Computed values

With HSE06, we obtain for Pd incorporated on the Al sublattice in InAlP$_{2}$ [#115] an emission FWHM at 300 K for electron capture in charge state 0 of 0.25 eV.
With HSE06, we obtain for Re incorporated on the Al sublattice in GaAl$_{7}$N$_{8}$ [#8] (ordered-alloy cell, site 4b, N coordination number 4, mean interatomic distance to these N atoms 1.89 Å) an emission FWHM at 300 K for electron capture in charge state +2 of 0.60 eV.